Computed values

Formula & System & Theory & Minimum Sn–F bond length [angstrom] & Maximum Sn–F bond length [angstrom] & Length of the shortest bond from tin to surface oxygen [angstrom] & Sn-O bond length to surface (max) [angstrom] & z − z(top heavy atom of the adsorbate-free surface) [angstrom] \\
\hline
SiO2(101) (α-cristobalite, single SiOH: 4.9 nm⁻²) & Sn atom (bonded to 4 F, and to 2 O of the surface) of intact adsorbed SnF4, coverage 0.61 per nm² & r2SCAN+rVV10 & 1.91 & 1.94 & 2.24 & 2.29 & 1.3 \\